According to r2SCAN+rVV10, the tetragonal WO3 (001)/α-CdP2 (100) interface has a work of separation of 0.563 J/m², a shortest distance across of 2.24 Å and an interface dipole of 1.57 eV.
At the r2SCAN+rVV10 level, the spinel Mg2GeO4 (111)/cubic MgAl2O4 (111) interface, lattice match 2 shows a work of separation of 5.00 J/m², a shortest distance across of 1.87 Å and an interface dipole of -0.321 eV.
At the r2SCAN+rVV10 level, the β-PbF2 (110)/tetragonal ZnSnAs2 (110) interface shows a work of separation of 0.727 J/m², a shortest distance across of 2.01 Å and an interface dipole of -1.20 eV.
At the r2SCAN+rVV10 level, Fm-3m Xe(110) on I-42d AgGaTe2(110) shows a work of separation of 0.180 J/m², a shortest distance across of 3.86 Å and an interface dipole of -0.216 eV.
At the r2SCAN+rVV10 level, the trigonal Ag2F (01-11)/tetragonal ZnF2 (100) interface (remark: this method failed a lab check: work of separation) shows a work of separation of 0.608 J/m².
At the r2SCAN+rVV10 level, the rhombohedral CuAlO2 (01-12)/rhombohedral AgScO2 (01-12) interface, lattice match 2 shows a work of separation of 0.940 J/m², a shortest distance across of 1.88 Å and an interface dipole of 0.670 eV.
At the r2SCAN+rVV10 level, the tetragonal KrF2 (101)/rhombohedral Al2O3 (01-12) interface shows a work of separation of 1.07 J/m², a shortest distance across of 1.69 Å and an interface dipole of 1.12 eV.
At the r2SCAN+rVV10 level, the hexagonal AlN (0001)A/rhombohedral NiBr2 (0001) interface shows a work of separation of 0.446 J/m², a shortest distance across of 2.70 Å and an interface dipole of -0.863 eV.
According to r2SCAN+rVV10, the cubic K2O (110)/cubic CsBr (110) interface has a work of separation of 0.613 J/m², a shortest distance across of 2.96 Å and an interface dipole of -0.828 eV.
At the r2SCAN+rVV10 level, the cubic CsF (100)/monoclinic As2Se3 (010) interface shows a work of separation of 0.256 J/m², a shortest distance across of 3.15 Å and an interface dipole of -0.478 eV.
According to r2SCAN+rVV10, the cubic SrTiO3 (110)/cubic GaP (110) interface has a work of separation of 1.24 J/m², a shortest distance across of 1.98 Å and an interface dipole of -1.51 eV.
According to r2SCAN+rVV10, the fluorite CaF2 (111)/palmierite-type Ba3P2O8 (0001) interface has a work of separation of 0.272 J/m², a shortest distance across of 2.73 Å and an interface dipole of 0.466 eV.